According to DFT-r2SCAN, BaPtRuO6 (P312, trigonal) has a bulk modulus B0 of 98 GPa.

According to DFT-r2SCAN, Gd3CoAl3Ge2 (P-62m, hexagonal) has a bulk modulus B0 of 91 GPa.

According to r2SCAN+U, MgCrSF5 (P1, triclinic) has a bulk modulus B0 of 13 GPa.

At the DFT-r2SCAN level, NiCuAu6 (I4/mmm, tetragonal) shows a bulk modulus B0 of 158 GPa.

According to DFT-r2SCAN, PuIr2Si2 (P4/nmm, tetragonal) has a bulk modulus B0 of 188 GPa.

At the DFT-r2SCAN level, La4In (I4/m, tetragonal) shows a bulk modulus B0 of 36 GPa.

At the DFT-r2SCAN level, Pd8Al21 (I41/a, tetragonal) shows a bulk modulus B0 of 126 GPa.

According to DFT-r2SCAN, BaGaAsF (P4/nmm, tetragonal) has a bulk modulus B0 of 47 GPa.